[PBEsol on HSE06 geometries] hexagonal La2O3 (P-3m1), substitutional Y on the La site (YLa), charge -1, spin 1/2, about Cs symmetry, nucleus: La with 7 O at 2.35 to 2.83 Å, 3.83 Å from the atom with the most spin, mean of 2 alike (remark: hardly checked against measurements for such a metal; the defect's images may have set the spin's place; the orbital term is left out, and may be large; the isotropic part lacks core polarization): ¹³⁹La isotropic hyperfine coupling constant = -0.97 MHz, b(¹³⁹La) (A∥ = a_iso + 2b) = 4.06 MHz
[ωB97M-V/SMD//B3LYP-D4] aqueous cleavage of the Si-Si bond of SiH-Si at a corner of a ten-atom cage cut from silicon and capped with H, as on a (111) face (a cluster model of silicon) by water (helped by H3PO4), 3 additional explicit H₂O, etchant at 1 mol L⁻¹, associative reaction path (remark: this method missed its lab check; in ωB97M-V/SMD it lies below a neighboring minimum, so is no barrier from that side): G_rel of the second TS (Si–Si bond rupture, 25 °C, zero at the isolated reactants) = 143.5 kJ mol⁻¹, Gibbs free energy of TS3 (2 H transfers) relative to the separated reactants at 25 °C = 135.2 kJ mol⁻¹
[r²SCAN molecular dynamics] BN (F-43m), recoiling N atom, bonded to 4 B, 184-atom cell at 0 K, kicked along [0.75 0.4 1], 54° from pointing at a bonded neighbour, on a line that passes 0.9 Å from the N atom 2.4 Å ahead (remark: not checked against measurements; from the kinematics of one head-on collision with a free atom): lowest H ion impact energy that can deliver the threshold recoil for any residual damage = 124 eV, lowest He ion impact energy that can deliver the threshold recoil for any residual damage = 45.0 eV, lowest B ion impact energy that can deliver the threshold recoil for any residual damage = 31.6 eV, lowest F ion impact energy that can deliver the threshold recoil for any residual damage = 31.8 eV, lowest Ar ion impact energy that can deliver the threshold recoil for any residual damage = 40.5 eV, lowest As ion impact energy that can deliver the threshold recoil for any residual damage = 58.6 eV
[HSE06 on r²SCAN geometries] a-InGaZnO (In:Ga:Zn = 10:1:1), O atom (bonded to 3 In at 2.09 to 2.21 Å) (the higher in coupling of 2 such), pristine, quenched model 5 (remark: such values missed their lab check; a learned potential made the glass): nuclear quadrupole coupling constant C_Q of ¹⁷O = 4.95 MHz
[RPBE ΔSCF on r²SCAN+rVV10 geometries] bare Ta(110) slab, surface Ta atom (bonded to 10 Ta, and to 2 C and Mo of the adsorbate; level with the adsorbate-free surface's top heavy atom) beside the adsorbed product of the step Mo(CO)6 → Mo(CO)5* + CO*, surface concentration Γ = 0.81 nm⁻² (remark: its lab check passed, but had no case like this; the product may have lower forms): binding energy of the Ta 4f7/2 photoemission line (zero at the Fermi level, calibrated using one measured line) = 22.04 eV, Ta 4f7/2 chemical shift referenced to the substrate's own Ta 4f7/2 line = 0.48 eV
[r2SCAN] NbSi2 (P6222), free-standing 1.76 nm thick (0001) film, number of atomic layers N = 8: geometry-optimised interlayer separation (layers 1 and 2 from the top) = 2.191 angstrom, geometry-optimised interlayer separation (layers 2 and 3 from the top) = 2.202 angstrom, geometry-optimised interlayer separation (layers 3 and 4 from the top) = 2.195 angstrom
[RPBE] lone Ag ad-atom on Re(0001) (remark: the same calculation in r2SCAN+rVV10 missed its lab check on metal adatoms): adsorption energy relative to the free atom (negative = bound) = -2.191 eV
[optB86b-vdW] a parallel bilayer of MgCl2 on HfS2 in AbC CaB stacking, sites lettered from the bottom, anions in capitals, strained to a common lattice (remark: not checked against measurements): E − E(AbC AbC) = 57.62 meV per unit cell, van der Waals gap (distance between facing atomic planes) = 3.583 angstrom, electrostatic potential offset between vacuum plateaus (top minus bottom) = 104.0 mV